First-principles data

Compound	System	Method	Remark	Result
regular network O atom close to the interface of amorphous Al₂O₃ on amorphous InGaZnO₄	0.7 Å into the amorphous InGaZnO4 from interface 2, total charge +1, reaction: O-H → H on another O, sought towards the channel's middle	hybrid DFT (HSE06)	one path at one site in one model; not checked against measurements	forward barrier 0.27 eV
a C dangling bond (backed by three Si) near the interface of SiO2 on the polar faces of 4H-SiC (model 2)	0.8 Å into the 4H-SiC from interface 2, the C face, (000-1), of 4H-SiC against SiO2, total charge 0, reaction: C• + H2 → C-H + H	hybrid DFT (HSE06)	one path at one site in one model; this method missed its lab check	forward barrier 0.40 eV; reverse barrier 0.43 eV; reaction energy (final less initial state) -0.03 eV
regular Si-O bond near the interface of SiO2 on Si(001)	0.7 Å into the amorphous SiO2 from interface 1, total charge 0, reaction: among the atoms of Si-O + H2O, a step that breaks O-H and forms Si-O and O-H	HISS	one path at one site in one model; a more direct path may be much lower; the reactants have a lower arrangement; not checked against measurements	forward barrier 1.21 eV
oxygen vacancy near the a-SiO₂/a-InGaZnO₄ interface (model 2)	1.8 Å into the amorphous SiO2 from interface 1, total charge 0, reaction: Si-Si + H2O → Si-OH + H-Si	DFT (r2SCAN)	one path at one site in one model; the bonds that change differ from those named; may include a change elsewhere in the stack; more than one step, with one saddle converged; not checked against measurements	forward barrier 0.40 eV; reverse barrier 2.67 eV
twofold-coordinated N with a dangling bond (bonded to two Si) near Si₃N₄/Al₀.₂₅Ga₀.₇₅N interfaces on polar Al₀.₂₅Ga₀.₇₅N faces	5.5 Å into the amorphous Si3N4 from interface 1, the metal face, (0001), of Al0.25Ga0.75N against Si3N4, total charge 0, reaction: N• + H2 → N-H + H	LC-ωPBE	one path at one site in one model; an end point may not be fully relaxed; more than one step, with one saddle converged; not checked against measurements	forward barrier 0.11 eV
O vacancy near the interface of SiO₂ on a Si₀.₇₅Ge₀.₂₅(001) layer strained to the Si lattice	0.9 Å into the Si0.75Ge0.25 from interface 1, total charge 0, reaction: Si-Si + HF → Si-F + H-Si	hybrid DFT (HSE06)	one path at one site in one model; the reactants have a lower arrangement; not checked against measurements	forward barrier 0.80 eV; reaction energy (final less initial state) -1.58 eV
oxygen vacancy near the a-HfO₂/a-SiO₂ interface	1.2 Å into the amorphous HfO2 from interface 1, total charge 0, reaction: the O vacancy + H2 → 2 H on its cations	HISS	one path at one site in one model; the H2 is bound to the site; may include a change elsewhere in the stack; not checked against measurements	forward barrier 0.21 eV; reverse barrier 2.17 eV; reaction energy (final less initial state) -1.96 eV
near-interfacial Si DB (back bonds to two Si and one O) in the HfO₂/SiO₂/Si(001) structure with a nitrided SiO₂ layer	0.4 Å into the Si from interface 4, the lower (001) face of Si against SiO2, total charge 0, reaction: Si• + H2 → Si-H + H	DFT (r2SCAN)	one path at one site in one model; the released atom ends up bonded, not free; more than one step, with one saddle converged; the same calculation in HSE06 missed its lab check	forward barrier 0.96 eV
trivalent silicon defect (neighbors: 2 Ge + 1 O) near the interface of Si-lattice-matched strained Si₀.₇₅Ge₀.₂₅(001) with a HfO₂-on-SiO₂ dielectric	0.4 Å into the Si0.75Ge0.25 from interface 4, the lower (001) face of Si0.75Ge0.25 against SiO2, total charge 0, reaction: Si-F + H2O → Si-OH + HF	RPBE	one path at one site in one model; not checked against measurements	forward barrier 2.40 eV; reverse barrier 0.43 eV; reaction energy (final less initial state) 1.97 eV
N dangling bond (backed by three Ga) near the interface of Si₃N₄ on the polar faces of GaN	0.8 Å into the GaN from interface 2, the N face, (000-1), of GaN against Si3N4, total charge 0, reaction: N-H → bare N + H on a nearby anion	DFT (r2SCAN)	one path at one site in one model; not checked against measurements	forward barrier 0.73 eV; reverse barrier 0.62 eV; reaction energy (final less initial state) 0.11 eV
regular arsenic-arsenic bond near the interface of Al₂O₃ with the arsenic-terminated (001) face of In₀.₅Ga₀.₅As	1.2 Å into the In0.5Ga0.5As from interface 2, the lower As-terminated (001) face of In0.5Ga0.5As against Al2O3, total charge 0, reaction: As-As + H2O → As-OH + H-As	hybrid DFT (HSE06)	one path at one site in one model; an end point may not be fully relaxed; more than one step, with one saddle converged; the path dips below its start; not checked against measurements	forward barrier 0.66 eV
oxygen vacancy near the a-Al₂O₃/a-InGaZn₄O₇ interface	6.4 Å into the amorphous InGaZn4O7 from interface 1, total charge +2, reaction: H in the O vacancy + H on a nearby anion → the vacancy + H2	DFT (r2SCAN)	one path at one site in one model; a doubtful saddle; no saddle lies above both ends; not checked against measurements	forward barrier 1.11 eV
an O vacancy near the interface of amorphous HfO2 on amorphous InGa3Zn2O8	0.1 Å into the amorphous HfO2 from interface 2, total charge +1, reaction: H in the O vacancy → the vacancy + H on a nearby anion	HISS	one path at one site in one model; not checked against measurements	forward barrier 1.54 eV
Si2N2O on Si(001)	Si dangling bond (backed by three Si, a centre of the Pb family) near the interface, 0.8 Å into the Si from interface 1, total charge 0, reaction: Si-H + HF → Si-F + H2	r2SCAN+rVV10	one path at one site in one model; an end point may not be fully relaxed; not checked against measurements	forward barrier 0.34 eV; reverse barrier 1.24 eV; reaction energy (final less initial state) -0.90 eV